When Ba2LuBiO6 (space group C2/m, monoclinic) is calculated with BEEF-vdW, the speed of sound (shear waves, polycrystal) is 2.458 km s⁻¹ and the Debye temperature ΘD from the average sound velocity is 324.0 K. We ran DFT (PBEsol) on NbMoGa6 (space group P4/mmm) (on the lattice of NbMoAl6) and found that its speed of sound (shear waves, polycrystal) is 2.927 km s⁻¹ and its Debye temperature ΘD from the average sound velocity is 391.5 K. We ran DFT (PBEsol) on Y3Co7Ni2 (space group R-3m, rhombohedral) and found that its speed of sound (shear waves, polycrystal) is 2.490 km s⁻¹ and its Debye temperature ΘD from the average sound velocity is 347.2 K. We ran DFT-LDA on Li2YScSe4 (space group P2/m, monoclinic) and found that its speed of sound (shear waves, polycrystal) is 2.736 km s⁻¹ and its Debye temperature ΘD from the average sound velocity is 330.7 K. When UCd2P2O10 (space group C2/m, monoclinic) is calculated with r2SCAN meta-GGA, the speed of sound (shear waves, polycrystal) is 2.662 km s⁻¹ and the Debye temperature ΘD from the average sound velocity is 363.8 K. When Ru is calculated with r2SCAN meta-GGA, the speed of sound (shear waves, polycrystal) is 4.092 km s⁻¹ and the Debye temperature ΘD from the average sound velocity is 567.1 K. Measurements on Ru (P63/mmc) find a transverse speed of sound of 3668 m/s (polycrystal, 293 K) and a Debye temperature of 600 K (hexagonal). When Au2AlGaSSe3 (space group P1, triclinic) is calculated with r2SCAN meta-GGA, the speed of sound (shear waves, polycrystal) is 1.528 km s⁻¹ and the Debye temperature ΘD from the average sound velocity is 175.7 K. We ran DFT (PBEsol) on CrPt2In (space group P4/mmm, tetragonal) and found that its speed of sound (shear waves, polycrystal) is 2.308 km s⁻¹ and its Debye temperature ΘD from the average sound velocity is 306.1 K. We ran MEAM (force field) on TiNiAl4 (space group P-1, triclinic) and found that its speed of sound (shear waves, polycrystal) is 3.347 km s⁻¹ and its Debye temperature ΘD from the average sound velocity is 450.5 K. When NbW5Mo2 (space group P42/mmc) is calculated with PET-OMat-S (machine-learned potential), the speed of sound (shear waves, polycrystal) is 2.784 km s⁻¹ and the Debye temperature ΘD from the average sound velocity is 365.5 K. We ran PET-OMat-S (machine-learned potential) on Ag2CdSiS3Te (space group Pc, monoclinic) and found that its speed of sound (shear waves, polycrystal) is 1.703 km s⁻¹ and its Debye temperature ΘD from the average sound velocity is 193.3 K. When CsLiHgF6 (space group P-31m, trigonal) is calculated with PET-MAD-S 1.6 (machine-learned potential), the speed of sound (shear waves, polycrystal) is 1.121 km s⁻¹ and the Debye temperature ΘD from the average sound velocity is 142.8 K. We ran MACE-MPA-0 (machine-learned potential) on FeCoAl2 (space group I41/amd, tetragonal) and found that its speed of sound (shear waves, polycrystal) is 4.377 km s⁻¹ and its Debye temperature ΘD from the average sound velocity is 637.8 K. We ran PET-MAD-S 1.6 (machine-learned potential) on ordered Hf0.5Zr0.5Ga (space group C2, monoclinic) and found that its speed of sound (shear waves, polycrystal) is 2.818 km s⁻¹ and its Debye temperature ΘD from the average sound velocity is 349.7 K. When B3 TiC is calculated with r2SCAN meta-GGA, the speed of sound (shear waves, polycrystal) is 3.515 km s⁻¹ and the Debye temperature ΘD from the average sound velocity is 500.0 K. Measurements on TiC (Fm-3m) find a transverse speed of sound of 6.1 km/s (ceramic, 96% dense, pulse-echo ultrasonic) and a Debye temperature of 940 K (from elastic constants). When InAlPAs (space group P3m1, trigonal) is calculated with DFT-LDA, the speed of sound (shear waves, polycrystal) is 2.869 km s⁻¹ and the Debye temperature ΘD from the average sound velocity is 332.2 K. When La2Rh4FeSb3 (space group P-4m2, tetragonal) (cell parameters taken from La2Rh4FeAs3) is calculated with r2SCAN meta-GGA, the speed of sound (shear waves, polycrystal) is 2.468 km s⁻¹ and the Debye temperature ΘD from the average sound velocity is 314.9 K. We ran DFT (PBEsol) on WCr2PtC (space group P4/mmm) (on the lattice of WCr2PtN) and found that its speed of sound (shear waves, polycrystal) is 3.519 km s⁻¹ and its Debye temperature ΘD from the average sound velocity is 509.8 K. We ran DFT (PBEsol) on Ca4Mn4P4CN3 (space group I4mm, tetragonal) and found that its speed of sound (shear waves, polycrystal) is 4.056 km s⁻¹ and its Debye temperature ΘD from the average sound velocity is 562.7 K. We ran DFT (PBEsol) on Pb2LaNbO6 (space group C2/m, monoclinic) and found that its speed of sound (shear waves, polycrystal) is 2.099 km s⁻¹ and its Debye temperature ΘD from the average sound velocity is 283.2 K. We ran optB86b-vdW on Ca3HgO (space group Pm-3m, cubic) (remark: doubtful) and found that its speed of sound (shear waves, polycrystal) is 2.685 km s⁻¹ and its Debye temperature ΘD from the average sound velocity is 315.6 K. We ran r2SCAN meta-GGA on Ni3Au (space group P63/mmc) (on the lattice of Ni3In) and found that its speed of sound (shear waves, polycrystal) is 1.927 km s⁻¹ and its Debye temperature ΘD from the average sound velocity is 277.5 K. We ran DFT (PBEsol) on K2LiSb (space group Cmcm, orthorhombic) and found that its speed of sound (shear waves, polycrystal) is 1.912 km s⁻¹ and its Debye temperature ΘD from the average sound velocity is 194.3 K. When AsNO (space group I212121, orthorhombic) is calculated with DFT-LDA, the speed of sound (shear waves, polycrystal) is 2.529 km s⁻¹ and the Debye temperature ΘD from the average sound velocity is 344.6 K. When Co4CuIn3 (space group P4/mmm, tetragonal) is calculated with r2SCAN meta-GGA, the speed of sound (shear waves, polycrystal) is 2.447 km s⁻¹ and the Debye temperature ΘD from the average sound velocity is 335.3 K. When Fe6PtPd (space group C2/m, monoclinic) (ordered variant in C2/m) is calculated with EAM (force field), the speed of sound (shear waves, polycrystal) is 1.996 km s⁻¹ and the Debye temperature ΘD from the average sound velocity is 290.2 K. When MgLi2SiS4 (space group Aem2, orthorhombic) is calculated with PET-MAD-S 1.6 (machine-learned potential), the speed of sound (shear waves, polycrystal) is 2.887 km s⁻¹ and the Debye temperature ΘD from the average sound velocity is 350.7 K. When Ta2CrGe3C6 (space group P3m1, trigonal) (cell parameters taken from Ta2TiGe3C6) is calculated with DFT (PBEsol), the speed of sound (shear waves, polycrystal) is 3.390 km s⁻¹ and the Debye temperature ΘD from the average sound velocity is 480.0 K. We ran DFT (PBEsol) on InGa2Al3P6 (space group R3, rhombohedral) and found that its speed of sound (shear waves, polycrystal) is 3.590 km s⁻¹ and its Debye temperature ΘD from the average sound velocity is 430.8 K. When BaRuPtO6 (space group P-31c, trigonal) is calculated with SevenNet-l3i5 (machine-learned potential), the speed of sound (shear waves, polycrystal) is 2.244 km s⁻¹ and the Debye temperature ΘD from the average sound velocity is 300.5 K. When TiNiGe (space group P-6m2) (on the lattice of TiIrGe) is calculated with r2SCAN meta-GGA, the speed of sound (shear waves, polycrystal) is 3.008 km s⁻¹ and the Debye temperature ΘD from the average sound velocity is 404.1 K. When IrCo2NiGa4 (space group R-3m, rhombohedral) is calculated with DFT (PBEsol), the speed of sound (shear waves, polycrystal) is 2.384 km s⁻¹ and the Debye temperature ΘD from the average sound velocity is 346.5 K.